{"formula": "ScRhPtIn", "case": "(100) film, about 11 Å thick, with Cd for the outermost In", "xc": "DFT (r2SCAN)", "WF [eV]": 4.0}
{"formula": "Hf3Al2(100) surface", "sg": "#136", "case": "7.5 Å film", "xc": "r2SCAN+SOC", "WF [eV]": 3.8}
{"formula": "CoCuSn4(11-20) surface", "sg": "#166", "case": "4.4 Å film", "xc": "r2SCAN+rVV10", "WF [eV]": 4.4}
{"formula": "InGaTe", "case": "(11-20) film, about 8 Å thick, with Sc for the outermost In", "xc": "HSE12", "remark": "doubtful", "WF [eV]": 4.8}
{"formula": "TiNbMoAl(110) surface", "sg": "#99", "case": "9.2 Å film", "xc": "r2SCAN+D3(BJ)-ATM+SOC", "WF [eV]": 4.7}
{"formula": "Ag5Cu3", "sg": "I4mm", "case": "(100) surface, 7.9 Å film", "xc": "DFT (r2SCAN)", "WF [eV]": 4.2}
{"formula": "NbW4S5Se5", "case": "Bi_Se center (site 1 of 5) in a sheet, 1 in 10", "xc": "DFT-PBEsol", "remark": "doubtful", "WF [eV]": 5.0}
{"formula": "Ta2Ru(101) surface", "sg": "#123", "case": "12.1 Å film", "xc": "TASK", "WF [eV]": 3.7}
{"formula": "half-Heusler LiGaSi(110) surface", "case": "16.4 Å film", "xc": "DFT (r2SCAN)", "remark": "doubtful", "WF [eV]": 4.1}
{"formula": "ScAuSn(10-10) surface", "sg": "#186", "case": "15.7 Å film", "xc": "r2SCAN+D3(BJ)-ATM", "WF [eV]": 4.6}
{"formula": "Y3NiAl3Ge2(10-10) surface", "sg": "#189", "case": "17.9 Å film", "xc": "hybrid DFT (HSE06)", "WF [eV]": 3.0}
{"formula": "NbSn2(100) surface", "sg": "#140", "case": "10.3 Å film", "xc": "DFT (LDA)", "WF [eV]": 4.7}
{"formula": "LaPtAuSi2", "case": "(100) film, about 11 Å thick (on the ordered crystal's own axes), with Pd for the outermost Au", "xc": "HISS+SOC", "WF [eV]": 4.0}
{"formula": "SrPd2Si2", "case": "(100) film, about 8 Å thick, with Pt for the outermost Pd", "xc": "DFT-PBEsol", "WF [eV]": 3.9}
{"formula": "FeCo4Ni(11-20) surface", "sg": "#156", "case": "6.1 Å film", "xc": "DFT-PBEsol", "WF [eV]": 4.5}
{"formula": "YZn3", "sg": "Pnma", "case": "(001) surface, 9.9 Å film", "xc": "DFT (LDA)", "WF [eV]": 3.5}
{"formula": "Sc5Bi", "sg": "Cmmm", "case": "(100) surface, 4.5 Å film", "xc": "DFT-PBEsol", "WF [eV]": 3.3}
{"formula": "SrNiCuSi(11-20) surface", "sg": "#187", "case": "10.1 Å film", "xc": "DFT-PBEsol", "WF [eV]": 3.5}
{"formula": "Au3Sn4(100) surface", "sg": "#12", "case": "7.5 Å film", "xc": "WC", "WF [eV]": 4.2}
{"formula": "ScIrGa2", "sg": "Cmcm", "case": "(110) surface, 7.7 Å film", "xc": "rev-vdW-DF2", "WF [eV]": 3.7}
{"formula": "NiAgAl2(110) surface", "sg": "#123", "case": "10.2 Å film", "xc": "DFT (LDA)", "WF [eV]": 4.8}
{"formula": "Ti6Co5Cu(001) surface", "sg": "#71", "case": "6.3 Å film", "xc": "DFT (r2SCAN)", "remark": "doubtful", "WF [eV]": 4.2}
{"formula": "GaAlSe2", "case": "Bi substituting for Se (next to 3 Ga) in a sheet, 5.56% Bi", "xc": "vdW-DF2", "remark": "doubtful", "WF [eV]": 4.9}
{"formula": "Ir2NiGe4", "case": "(001) film, about 11 Å thick (on the ordered crystal's own axes), with Pt for the outermost Ir", "xc": "HISS", "WF [eV]": 4.9}
{"formula": "Hf3Ru2Ni(110) surface", "sg": "#123", "case": "11.3 Å film", "xc": "optB86b-vdW", "WF [eV]": 4.4}
{"formula": "Ir7Rh3(010) surface", "sg": "#12", "case": "7.6 Å film", "xc": "HSE03", "WF [eV]": 5.6}
{"formula": "Ba3LaAg4(110) surface", "sg": "#123", "case": "13.9 Å film", "xc": "optB88-vdW", "WF [eV]": 1.6}
{"formula": "CdO", "case": "(10-10) film, about 13 Å thick, with Se for the outermost O", "xc": "DFT (r2SCAN)", "WF [eV]": 5.1}
{"formula": "YZr4Ru5(110) surface", "sg": "#123", "case": "4.6 Å film", "xc": "DFT (r2SCAN)", "WF [eV]": 4.0}
{"formula": "ordered Ta0.625Nb0.375(110) surface", "sg": "#123", "case": "4.6 Å film", "xc": "DFT-PBEsol", "WF [eV]": 4.6}
{"formula": "CuAl2AsSe2(100) surface", "sg": "#119", "case": "9.9 Å film", "xc": "vdW-DF2", "WF [eV]": 4.8}
{"formula": "RuCoCu", "case": "(10-10) film, about 9 Å thick", "xc": "DFT (r2SCAN)", "remark": "doubtful", "WF [eV]": 4.6}